[r2SCAN+D3(BJ)] InGa₅Te₃Se₃ (space group Cm, No. 8), +0.5% biaxial strain parallel to (001): effective mass of electrons = 0.27 mₑ
[r2SCAN] Ti₄Co₃IrP₄ (space group P-43m, No. 215): effective mass of electrons = 2.08 mₑ